Crystal  System  Functional  Remark  log10 r (r in s⁻¹ per free site), from the gas phase at 1 Torr and 100 °C  log10 r (r in s⁻¹ per free site), from the gas phase at 1 Torr and 200 °C  log10 r (r in s⁻¹ per free site), from the gas phase at 1 Torr and 300 °C  log10 r (r in s⁻¹ per free site), from the gas phase at 1 Torr and 400 °C  log10 of the surface reaction rate constant in s⁻¹, starting from the adsorbed state, at 100 °C  log10 of the surface reaction rate constant in s⁻¹, starting from the adsorbed state, at 200 °C
α-cristobalite SiO2(101) with 4.9 single silanols per nm²  reaction O-H* + GaMe3 → O-GaMe2* + CH4 (first ligand exchange), 1.63 nm² cell  transition-state theory on r2SCAN+rVV10  this method missed its lab check on barriers  2.0  1.7  1.5  1.4  4.7  6.4